Computed values

[rev-vdW-DF2] hydroxylated α-cristobalite SiO2(101) (single silanols, 4.9 OH/nm²), band of the Si-O stretch of OH bonded to Si (mixed with the motion of the slab's own bonds; the higher in wavenumber of 2 such; 2 modes per cell) at the reacting site after the step O-SiMe3* + ZrCl4 → O-ZrCl3* + SiMe3Cl (earlier: SiMe3(NMe2) binds at O-H and loses NMe2 as HNMe2), cell area 1.6 nm² (remark: the product may have lower forms): average bond length for the stretching mode = 1.628 Å